DFT results

| compound | system | functional | remark | E_vac at the face with positive polarisation charge referenced to E_vac at the face with negative polarisation charge [eV] |
|---|---|---|---|---|
| a free-standing (101) film of 6 cation layers cut from polar orthorhombic (Pmn21) HfO2 | indexed on a 3.4 × 5.1 × 3.8 Å cell, with 1 H2O taken up on each face per 26 Å² cell, faces named by its polarization as cut | HSE06 on r2SCAN+rVV10 geometries | not checked against measurements; the film left that phase as it relaxed, and what it became depends on the search; sensitive to the arrangement of H | -0.34 |